r2SCAN predicts that W6Fe7 (R-3m) has a net magnetic moment of 0.0 μB/atom.
r²SCAN+rVV10 predicts that Nb$_2$Pd$_3$Se$_8$ (#55) has a formation energy of -0.7 eV/atom.
r2SCAN gives Sr2Ru3Ga (R-3m) a volume of 19 Å³/atom.
HSE06 gives Zn$_2$PN$_3$ (#36) a complexity factor of the electrons in HSE06 of 1, an electron mass in HSE06, in the lightest direction of 0.32 mₑ, an electron mass in HSE06, in the heaviest direction of 0.39 mₑ, a least vertical distance from the electrons' band to the next, near its edge, in HSE06 of 1.89 eV, an assured complexity factor of the electrons in HSE06 of 1 and an assured density-of-states mass of the electrons in HSE06 of 0.34 mₑ.
Meep, on r²SCAN+rVV10 with the gap of G₀W₀@r²SCAN gives In$_2$GaAs$_3$ (#119) (gap: G0W0, wavelength: 193, period: 100, width: 30, height: 150) a wire-grid extinction ratio at 193 nm of 19.5 dB and a wire-grid transmittance at 193 nm of 35 %.
r2SCAN predicts that the LiNbO3-type ZnSnO$_3$(11$\bar{2}$0) surface (#161) has an ionization energy of 7.2 eV.
phonons at Γ and the response to a field (r²SCAN) predicts that CsGaS$_2$-mC16 (#15) has a static permittivity, as AMSET was given it of 7.8 and a polar phonon's effective energy of 17 meV.
r²SCAN with the coupling to phonons predicts that LaSc$_2$O$_4$ (#63) has a Sommerfeld coefficient γ in r2SCAN, with any correction for spin-orbit coupling of 3.70 mJ/(mol K²).
r²SCAN+U+rVV10 predicts that Y$_3$WO$_7$ (#63) has a lowest optical vibration of 39 cm⁻¹.
r2SCAN gives L12 MnNi3 (Pm-3m) a shear modulus of 100 GPa and a Young's modulus of 256 GPa.
Boltzmann equation in r²SCAN+rVV10, with S's mass set to 79 gives ordered Mg$_{0.5}$Cd$_{0.5}$S (#31) (temperature: 300, mass of: S, mass: 79.0) a share of the lattice thermal conductivity that is tunnelling between modes at 300 K by the Boltzmann equation in r2SCAN, with one element's mass changed of 1.00 %, a share of the heat-carrying phonons' scattering that is by four-phonon collisions at 300 K by the Boltzmann equation in r2SCAN, with one element's mass changed of 16.0 %, a free path beyond which half of the heat is carried at 300 K by the Boltzmann equation in r2SCAN, with one element's mass changed of 83.2 nm, a lattice thermal conductivity along a at 300 K by the Boltzmann equation in r2SCAN, with one element's mass changed of 8.01 W/(m K), a lattice thermal conductivity along b at 300 K by the Boltzmann equation in r2SCAN, with one element's mass changed of 5.75 W/(m K) and a lattice thermal conductivity along c at 300 K by the Boltzmann equation in r2SCAN, with one element's mass changed of 6.27 W/(m K).
HSE06 gives grossular garnet Ca$_3$Al$_2$Si$_3$O$_{12}$ a theoretical least direct gap of 7.06 eV, a density of 3.60 g/cm³ and an energy above competing phases of -7 meV/atom. Experiment gives it a density of 3.595 g/cm³ (garnet (grossular)).
Boltzmann equation in the hybrid HSE06 predicts that Sc2WO6 (P42/mnm) (temperature: 300) has a mean lattice thermal conductivity at 300 K by the Boltzmann equation in HSE06 of 9.81 W/(m K), a lattice thermal conductivity in its worst direction at 300 K by the Boltzmann equation in HSE06 of 9.32 W/(m K), a ratio of the best direction's lattice thermal conductivity to the worst's at 300 K by the Boltzmann equation in HSE06 of 1.08, a mean width of the phonons, as a share of their frequency, at 300 K by the Boltzmann equation in HSE06 of 2.38 % and a share of the lattice thermal conductivity that is tunnelling between modes at 300 K by the Boltzmann equation in HSE06 of 6.54 %.
r2SCAN gives Ba$_3$ReN$_4$ (#31) a volume of 23 Å³/atom.
the bands' velocities (r²SCAN, with PBEsol's spin-orbit correction) gives MgPt7 (Fm-3m) a plasma energy in r2SCAN of 5.68 eV.
r2SCAN gives ordered ZnTe$_{0.8}$S$_{0.2}$ (#160) a lattice thermal conductivity in its best direction at 300 K by the Boltzmann equation in r2SCAN of 6.10 W/(m K).